Computed values

1. MnNi₁₂Si₃ (space group #123): DFT (r2SCAN) minimum Ni–Si interatomic distance 2.42 Å, first-neighbor distance r(Ni–Ni) 2.44 Å, minimum Mn–Ni interatomic distance 2.47 Å
2. Fe₂Ni₃Ir₅ (space group #12): DFT (r2SCAN) minimum Fe–Ir interatomic distance 2.58 Å, first-neighbor distance r(Ir–Ir) 2.58 Å, minimum Fe–Ni interatomic distance 2.59 Å, minimum Ni–Ir interatomic distance 2.60 Å
3. AgGa₇ (space group #225): DFT (r2SCAN) minimum Ag–Ga interatomic distance 2.92 Å, first-neighbor distance r(Ga–Ga) 2.92 Å
4. Tl₄HgPu₃O₁₂ (space group #12): r²SCAN+U minimum Pu–O interatomic distance 1.81 Å, minimum Hg–O interatomic distance 2.06 Å, minimum Tl–O interatomic distance 3.01 Å
5. Nd2NiO4 (space group I4/mmm): r²SCAN+U minimum Ni–O interatomic distance 1.92 Å, minimum Nd–O interatomic distance 2.30 Å
6. FeCoRhGa (space group #216): DFT (r2SCAN) minimum Co–Ga interatomic distance 2.54 Å, minimum Fe–Co interatomic distance 2.54 Å, minimum Fe–Rh interatomic distance 2.54 Å
7. KMgCrTe3 (space group P21/m): r²SCAN+rVV10 minimum Mg–Te interatomic distance 2.69 Å, minimum Cr–Te interatomic distance 2.71 Å, minimum K–Te interatomic distance 3.49 Å
8. Rh₂AgGa₂ (space group #127): DFT (r2SCAN) minimum Rh–Ga interatomic distance 2.52 Å, minimum Ag–Ga interatomic distance 2.74 Å
9. La₂Rh₃CuGa₄ (space group #115): DFT (r2SCAN) minimum Cu–Ga interatomic distance 2.48 Å, minimum Rh–Ga interatomic distance 2.48 Å, minimum La–Rh interatomic distance 3.29 Å
10. Cu12Zn3Ga (space group P4/mmm): DFT (r2SCAN) first-neighbor distance r(Cu–Cu) 2.56 Å, minimum Cu–Zn interatomic distance 2.56 Å, minimum Cu–Ga interatomic distance 2.57 Å
11. Ag4Sn3Te8 (space group R-3m): r²SCAN+rVV10 minimum Ag–Te interatomic distance 2.70 Å, first-neighbor distance r(Ag–Ag) 2.74 Å, minimum Sn–Te interatomic distance 2.96 Å
12. CrNbSe₄S (space group #11): r²SCAN+rVV10 first-neighbor distance r(Se–Se) 2.37 Å, minimum Cr–S interatomic distance 2.42 Å, minimum Cr–Se interatomic distance 2.49 Å, minimum Nb–S interatomic distance 2.53 Å
13. Sn₃IrS₈ (space group #166): r²SCAN+rVV10 minimum Ir–S interatomic distance 2.38 Å, minimum Sn–S interatomic distance 2.56 Å
14. K₂MgHfTe₄ (space group #10): r²SCAN+rVV10 minimum Hf–Te interatomic distance 2.90 Å, minimum Mg–Te interatomic distance 2.95 Å, minimum K–Te interatomic distance 3.41 Å
15. Ni3PdSe8 (space group C2/m): r²SCAN+rVV10 minimum Ni–Se interatomic distance 2.38 Å, minimum Pd–Se interatomic distance 2.48 Å
16. Ac₂WMoN₆ (space group #99): DFT (r2SCAN) minimum Mo–N interatomic distance 1.77 Å, minimum W–N interatomic distance 1.81 Å, minimum Ac–N interatomic distance 2.69 Å